DFT results

BeGa2S4 (I-4) was studied in r²SCAN (remark: with a line 86% as strong at 327 cm⁻¹), where its strongest Raman line between 120 and 400 cm⁻¹ equals 244 cm⁻¹.